Task: estimate the PBEsol result for Cd substituting for In (Cd_In) in nickel indium nitride Ni3InN [Pm-3m] (1 in every 8 substituted).
Answer: ΔE_sub 0.0 eV

Q: What does r²SCAN give for the (110) surface of Sr3In2As4 [C2/m] (12.1 Å film)?
A: The calculated band gap is 1.2 eV.